{"formula": "YSc5N6", "sg": "C2/m, monoclinic", "case": "(100) facet, 4.8 Å thick", "xc": "DFT-LDA", "mean nearest-neighbour (NN) spacing [Å]": 2.066, "height difference between the highest and lowest nuclei in the film [Å]": 3.197, "smallest interatomic separation [Å]": 1.998}